Compound & Symmetry & Functional & E$_{form}$ [eV per atom] \\
\hline
Tl$_{2}$Au$_{3}$Pr & P6$_{3}$/mmc, no. 194 & PBEsol & -0.36 \\
Co$_{2}$BeO$_{4}$ & Fd$\bar{3}$m, no. 227 & r2SCAN & -1.79 \\
GeAs & Pnnm, no. 58 & HSE06 & -0.04 \\
ThCuLa$_{2}$O$_{6}$ & P4/mmm, no. 123 & r2SCAN & -3.27 \\
rhombohedral B$_2$HfO$_6$Sr & R-3, rhombohedral & r2SCAN & -3.21 \\
Al2SiB2 & P3m1 & r2SCAN & 0.12 \\
CuSc$_{2}$Si$_{3}$ & P$\bar{6}$m2, no. 187 & r2SCAN & -0.57 \\
V$_{2}$PdK$_{2}$O$_{7}$ & C2/c, no. 15 & r2SCAN & -2.20 \\
Cd$_{4}$Te$_{3}$Se & Pmm2, no. 25 & r2SCAN+rVV10 & -0.56 \\
AlSiS$_{3}$ & C2/m, no. 12 & r2SCAN+rVV10 & -0.93 \\
GaInZn$_{2}$Li$_{2}$P$_{4}$ & Pmm2, no. 25 & HSE06 & -0.52 \\
Bi$_{3}$Ho$_{8}$O$_{8}$Te & P$\bar{3}$m1, no. 164 & r2SCAN & -2.96 \\